Calculated properties

ordered Mg$_{0.5}$Cd$_{0.5}$SiAs$_{2}$ [I$\bar{4}$], +1.2% axial strain in the [110] direction by PET-MAD-S 1.6 (machine-learned potential) => E$_{strain}$ 0.900 meV per atom, axial stress under uniaxial loading (tensile positive) 0.973 GPa
monoclinic CaGe$_{2}$O$_{5}$, -1% axial strain in the [010] direction by GGA-PBEsol => E$_{strain}$ 0.856 meV per atom, axial stress under uniaxial loading (tensile positive) -2.400 GPa
CdPb$_{4}$STe$_{4}$ [R3m], [11$\bar{2}$0], [1$\bar{1}$00] shear strain component = +1.2% by GGA-PBEsol => E$_{strain}$ 0.279 meV per atom, σ$_{shear}$ 0.245 GPa
MgTe [F-43m], +1.6% uniaxial strain along [001] by PET-OMat-S (machine-learned potential) => E$_{strain}$ 0.420 meV per atom, axial stress under uniaxial loading (tensile positive) 0.259 GPa
Cs$_{2}$I$_{4}$Se [I4/mmm], -2.4% biaxial strain parallel to (001) by CHGNet 0.3.0+D3(BJ) (machine-learned potential) => E$_{strain}$ 1.533 meV per atom, average in-plane stress (tensile positive) -0.226 GPa
Ba$_{2}$O$_{5}$W [Pnma], +2.4% axial strain in the [100] direction by CHGNet 0.3.0+D3(BJ) (machine-learned potential) => E$_{strain}$ 2.193 meV per atom, axial stress under uniaxial loading (tensile positive) 1.784 GPa
ordered Mg$_{0.25}$Zn$_{0.75}$O [Cmmm], -3.6% axial strain along [100] at fixed cross-section by r²SCAN => E$_{strain}$ 12.61 meV per atom, axial stress under uniaxial loading (tensile positive) -12.48 GPa
NaAlSe2 [C2/c], -1.6% biaxial strain in the (001) plane by GGA-PBEsol => E$_{strain}$ 1.732 meV per atom, average in-plane stress (tensile positive) -0.619 GPa
Ga2AlP3 [P3m1], -1% biaxial strain in the (0001) plane by r²SCAN => E$_{strain}$ 2.798 meV per atom, average in-plane stress (tensile positive) -2.146 GPa
S$_{7}$Se$_{3}$Sn$_{3}$Ti$_{2}$ [P3m1], -1.5% axial strain in the [11$\bar{2}$0] direction by PET-OMAD-S+D3(BJ) (machine-learned potential) => E$_{strain}$ 1.641 meV per atom, axial stress under uniaxial loading (tensile positive) -1.770 GPa
ordered In$_{2}$Sb$_{0.5}$P$_{0.5}$Bi [I$\bar{4}$], +3% biaxial strain parallel to (001) by MACE-MPA-0 (machine-learned potential) => E$_{strain}$ 7.553 meV per atom, average in-plane stress (tensile positive) 1.150 GPa
trigonal Se [P3$_{1}$21], +3% axial strain in the [0001] direction by rVV10 => E$_{strain}$ 4.407 meV per atom, axial stress under uniaxial loading (tensile positive) 1.816 GPa
zinc-blende HgSe, -0.5% axial strain in the [111] direction by PBEsol+D3(BJ) => E$_{strain}$ 0.133 meV per atom, axial stress under uniaxial loading (tensile positive) -0.270 GPa
alpha-O$_{5}$V$_{2}$ [Pmmn], +3% biaxial strain parallel to (100) by GGA-PBEsol => E$_{strain}$ 6.553 meV per atom, average in-plane stress (tensile positive) 2.515 GPa
CFeMgNi$_{2}$ [P4/mmm], -1.5% axial strain along [100] at fixed cross-section by MACE-MPA-0 (machine-learned potential) => E$_{strain}$ 2.270 meV per atom, axial stress under uniaxial loading (tensile positive) -4.470 GPa
O$_{3}$Rb$_{2}$Te [P321], +1.5% biaxial strain parallel to (0001) by r2SCAN-L => E$_{strain}$ 1.559 meV per atom, average in-plane stress (tensile positive) 0.904 GPa